First-principles data

| Formula | Space group | Theory | Room-temperature resistivity [micro-ohm cm] | experiment |
|---|---|---|---|---|
| MgCu2-type Al₂Sr | - | r²SCAN | 17.6 | - |
| RhSr₂H₂ | I4/mmm | r²SCAN | 29.3 | - |
| Be₂PtRh | Fm3̄m | PBEsol | 2.7 | - |
| Nb2C | P-3m1 | r²SCAN | 23.3 | Nb2C (hcp, P63/mmc): resistivity 65 μΩ cm (298 K) |
| Al₂RhCo | Fm3̄m | PBEsol | 4.4 | - |
| B20 rhenium monosilicide | - | PBEsol | 61.3 | - |
| HfTe | P4/nmm | PBEsol | 69.8 | - |
| Mg₂LaAs₂ | P3̄m1 | PBEsol | 41.7 | - |
| BaAl3Si | I4mm | r²SCAN | 26.7 | - |
| Ru₂ThGe₂ | I4/mmm | r²SCAN | 22.6 | - |
| Ir₂LaGeSi | I4mm | r²SCAN | 17.4 | - |
| Al₂Be₂Y | I4/mmm | r²SCAN | 9.1 | - |
| GaRh₂Mg | Fm3̄m | r²SCAN | 3.5 | - |
| InCuPt₂ | I4/mmm | r²SCAN | 3.7 | - |
| LaPdSi3 | I4mm | r²SCAN | 21.5 | - |
| SnTlBa | P3m1 | r²SCAN | 87.5 | - |
| YbGa2 | P63/mmc | PBEsol | 18.2 | - |
| ScBeC | P63/mmc | PBEsol | 12.3 | - |
| BaPd2As2 | P4/mmm | r²SCAN | 27.4 | - |
| Au₂Mg₂Ba | I4/mmm | r²SCAN | 14.8 | - |
| ThLu₂S | R3̄m | PBEsol | 33.6 | - |
| Ti3C2 | Immm | PBEsol | 19.1 | - |
| Zr₂BS | P6₃/mmc | PBEsol | 31.7 | - |
| AlNa₄Ge | P4/nmm | PBEsol | 14.3 | - |